Calculated properties

Q: What does RPBE//r²SCAN+rVV10 give for the reaction Hf(NMe2)4 → Hf(NMe2)3* + NMe2* (dissociative adsorption) on bare monoclinic ZrO2(-111) (1.33 nm² cell) (remark: r2SCAN+rVV10 missed its lab check on barriers; a higher saddle may lie on the way)?
A: The activation barrier from the adsorbed state is 1.10 eV, the saddle-point energy relative to the separated reactants is 1.10 eV and the activation energy for the back reaction is 0.68 eV.

Q: What does HSE06-D3(BJ)//r²SCAN+rVV10 with a ωB97M-V cluster correction give for the etch step (*N)SnF3 + H2O(g) → *NH + SnF3(OH)(g) (H2O breaking the last Sn-N back bond; once the site has reacted with 2 HF; Sn in place of the reacting Si atom; the site also has a dative bond to *NH; the site also has a dative bond to *NH2) on β-Si3N4(0001) with surface group densities of 6.0 nm⁻² for NH2 and 6.0 nm⁻² for NH (periodic slab with a lateral area of 1.50 nm²) (remark: r2SCAN+rVV10 missed its lab check on barriers)?
A: The energy barrier from the adsorbed reactants to the transition state is 1.60 eV, the relative TS energy (separated reactants = 0) is 1.08 eV, the reverse barrier height measured from the adsorbed product state is 1.90 eV and the overall reaction barrier, taken as the greatest climb from any state to a later one on the energy profile including desorption is 2.49 eV.

Q: What does rev-vdW-DF2//r²SCAN+rVV10 give for the reaction SnH4(g) + H* → SnH3* + H2(g) (exchange with a surface group; the two bonds swap partners) at a surface Ge atom next to Ge on H-covered Si(001)-2×1 (2.36 nm² cell) (remark: not checked against measurements)?
A: The activation barrier from the adsorbed state is 1.58 eV, the saddle-point energy relative to the separated reactants is 1.37 eV, the activation energy of the reverse reaction starting from the adsorbed products is 2.08 eV and the energetic span of the reaction path, desorption included (largest rise from any state to a later one) is 1.58 eV.

Q: What does optB88-vdW//r²SCAN+rVV10 give for the reaction [C6H5N]H* + Mo(NtBu)2(NMe2)2 → [C6H5N]Mo(NtBu)2(NMe2)* + HNMe2 (Mo(NtBu)2(NMe2)2 = bis(tert-butylimido)bis(dimethylamido)molybdenum) at a full inhibitor layer of aniline (bound by aniline + OH* → C6H6N* + H2O; 4.5 per nm²), less one molecule per cell, on a-Al2O3 with an OH site density of 7.2 sites/nm² (lateral cell area: 1.11 nm²) (remark: not checked against measurements; crowded by its periodic images; one patch of a glass that a learned potential made; the slab has a lower form)?
A: The Ea from the adsorbed state is 2.70 eV.